Simulation summary

perovskite cell of 8 SrZrO3 units with 2 of its zirconium atoms replaced by hafnium, single SQS, zero stress, space group P21/m | r2SCAN+rVV10 (remark: not checked against measurements) | largest O displacement magnitude u_max from ideal positions: 0.46 Å
tetragonal TiSrO3 [I4/mcm], interstitial H (H(i)), charge +1, C1 but nearly C2v symmetry, local vibrational mode: the highest of 2, mainly a stretch of O-H | r²SCAN (remark: the perfect host has unstable modes in r2SCAN) | harmonic wavenumber: 3611 cm⁻¹ | wavenumber ν̃ in the harmonic approximation for ²H on the defect's H site: 2626 cm⁻¹ | harmonic LVM frequency with one ¹⁶O located 0.97 Å from the defect H replaced by ¹⁸O: 3600 cm⁻¹
ferroelectric orthorhombic HfO2, vacancy-Zr pair (V(O)–Zr(Hf)), charge -1, spin 1/2, on the O site with 4 Hf at a mean 2.18 Å, about C1 symmetry, nucleus: Hf with 7 O at 2.04 to 2.22 Å, 3.93 Å from the atom with the most spin | DD-PBE0 on HSE06 geometries (remark: the electron may be partly the host's own) | ∫(ρ↑ − ρ↓) dV over the atom's Voronoi cell: 0.005 electrons
amorphous In-Zn-O with In:Zn = 1:2, O atom (bonded to 1 In and 3 Zn; 3.86 Å from the defect) at interstitial H (charge +1; as a hydroxyl; nearest metals Zn at 2.4 Å, Zn at 2.4 Å, Zn at 2.5 Å, Zn at 2.6 Å and In at 2.6 Å) | r²SCAN (remark: not checked against measurements; a learned potential made the glass; without the cell's charged background, about 0.2 eV higher per unit of positive charge; with the core hole its sign may differ) | O 1s binding energy shift in the initial-state approximation, relative to the O mean in the pristine film: 0.09 eV | O 1s binding energy shift without final-state effects, relative to the same atom in the absence of the defect: 0.07 eV
H/Si(100)-(2×1) (two H per dimer, one on each atom), recoil ejection of SiH from the surface, kick 50° from the outward normal at a random open azimuth to the whole SiH group, which has 3 Si-Si bonds to the surface and whose Si lies 1.39 Å below the highest atom, 1.18 nm² cell at 0 K | r2SCAN molecular dynamics (remark: not checked against measurements) | estimated asymptotic outward kinetic energy of SiH2 for an initial recoil energy of 10.14 eV: 0.03 eV | estimated asymptotic outward kinetic energy of SiH for an initial recoil energy of 10.7 eV: 0.05 eV | estimated asymptotic outward kinetic energy of SiH for an initial recoil energy of 11.31 eV: 0.53 eV | estimated asymptotic outward kinetic energy of SiH2 for an initial recoil energy of 14.12 eV: 0.92 eV | estimated asymptotic outward kinetic energy of SiH2 for an initial recoil energy of 15.93 eV: 1.42 eV
CoAl [Pm-3m], in tension along [221], other stresses relaxed | r²SCAN (remark: run without spin, though a magnetic state lies lower at the highest stress; past the first instability in r2SCAN) | volumetric strain at a tensile strain of 17.5%: 11.0 % | volumetric strain at a tensile strain of 20%: 12.2 % | volumetric strain at a tensile strain of 22.5%: 13.6 % | volumetric strain at a tensile strain of 25%: 15.0 % | volumetric strain at a tensile strain of 27.5%: 16.3 % | volumetric strain at a tensile strain of 30%: 17.4 %
wurtzite GaN [P63mc], N-Fe pair (N(i)–Fe(Ga)), M_tot = 4 μ_B at q = 0, M_tot = 3 μ_B at q = -1 | HSE (remark: such energies were too low in their lab check) | vertical emission energy for radiative electron capture at charge state 0: 0.14 eV | vertical photoionization energy for electron emission from charge state -1: 1.10 eV | vertical emission energy for radiative hole capture at charge state -1: 2.11 eV | vertical valence-band-to-defect transition energy, initial charge 0: 3.08 eV
bare tungsten (110) substrate, band of the bend of CH bonded to two C and three W (mixed with the bend of CH bonded to two C and W; the highest in wavenumber of 3 such; one mode per cell) at the reacting site after the step RuCp2 → Ru(C5H5)* + C5H5*, supercell cross-section 1.1 nm² | GGA-PBEsol (remark: such values missed their lab check in r2SCAN+rVV10; the product may have lower forms) | harmonic wavenumber: 1141 cm⁻¹